Simulation summary

ordered MnS<sub>0.5</sub>Se<sub>0.5</sub> (space group P3m1)
functional: HSE06
remark: not the ground state
largest single-site spin moment (m<sub>max</sub>): 4.537 μB

ordered EuS<sub>0.5</sub>Te<sub>0.5</sub> (space group P4/mmm)
functional: PET-OMat-S (machine-learned potential)
mean atomic volume: 31 Å3/atom

CoPtPd (space group P3m1)
functional: EAM (force field)
mean atomic volume: 14 Å3/atom

ordered Si<sub>0.5</sub>Ge<sub>0.5</sub> (space group Pmma)
functional: PBE
minimum optical phonon frequency ω<sub>min</sub> at the Γ point (imaginary modes negative): 98.54 cm⁻¹

Cd2SSe (space group P3m1), -1.2% biaxial strain in the (0001) plane
functional: PBE
strain energy E<sub>s</sub>: 2.438 meV/atom
⟨σ<sub>∥</sub>⟩ (tension positive): -1.017 GPa

ordered Ti<sub>0.25</sub>Zr<sub>0.75</sub>O<sub>2</sub> (space group C222)
functional: r2SCAN
heat of formation: -3.6 eV per atom

body-centered cubic columbium
functional: AM05
B<sub>0</sub>: 189 GPa
expt.: bulk modulus 170.2 GPa (bcc)

Ga<sub>5</sub>AlN<sub>6</sub> (space group P3m1)
functional: GFN1-xTB (tight binding)
elastic stiffness constant C<sub>44</sub>: 41.93 GPa
Poisson's ratio (Voigt–Reuss–Hill average): 0.273
calculated Vickers hardness (empirical relation): 7.855 GPa
polycrystalline longitudinal elastic wave velocity v<sub>l</sub>: 5.808 km s⁻¹
v<sub>t</sub> (polycrystal): 3.243 km s⁻¹
Debye characteristic temperature from elastic data: 458.8 K

potassium metatantalate (space group Pm-3m), biaxial ε<sub>∥</sub> = +0.8%, (111) plane
functional: PBEsol
strain energy E<sub>s</sub>: 1.807 meV/atom
⟨σ<sub>∥</sub>⟩ (tension positive): 2.845 GPa

Li<sub>7</sub>NbO<sub>6</sub> (space group R3), biaxial ε<sub>∥</sub> = +1%, (0001) plane
functional: r2SCAN
hole conductivity effective mass (directional harmonic mean): 1.251 m₀

WSeTe (space group P-6m2)
functional: HSE06@PBE
theoretical smallest direct gap: 1.218 eV

WVO<sub>4</sub> (space group P2<sub>1</sub>/c), under biaxial strain of +1.6% in the (010) plane, other dimensions fixed
functional: PBE
average distance from each atom to its closest neighbor: 1.977 Å
d<sub>min</sub>(W–first shell): 1.948 Å
longest W–neighbour distance in the first coordination sphere: 2.010 Å

anti-NiAs-type niobium(III) nitride, [1-100] axis strained uniaxially by +0.8%
functional: MACE-MPA-0 (machine-learned potential)
strain energy E<sub>s</sub>: 0.898 meV/atom
uniaxial stress σ (positive in tension): 3.274 GPa

GaAl<sub>3</sub>AsSb<sub>3</sub> (space group Cm)
functional: PBE+D3(BJ)
m<sub>e</sub>*: 0.06 m₀

HfGeSi<sub>2</sub>O<sub>8</sub> (space group I-4m2), biaxial ε<sub>∥</sub> = -1%, (110) plane
functional: PBEsol
m<sub>e</sub>*: 0.39 m₀

YSc4In2N7 (space group Cm), +3.6% uniaxial strain along [010], other dimensions held
functional: PBEsol
hole conductivity effective mass (directional harmonic mean): 0.437 m₀
strain energy E<sub>s</sub>: 16.81 meV/atom
uniaxial stress σ (positive in tension): 12.21 GPa